Q: What does r2SCAN give for Si on C's site near the interface of nitrided SiO2 on the polar faces of 4H-SiC (3.1 Å into the 4H-SiC from interface 2, the C face, (000-1), of 4H-SiC against nitrided SiO2, at a site bonded to 4 Si) (remark: one site in one model; one charge is only metastable; includes a wider rearrangement of the stack; not converged with the cell's size; a broken-symmetry spin state; the same calculation in HSE06 missed its lab check)?
A: The +3/+2 trap level above the valence band edge of 4H-SiC is -0.15 eV.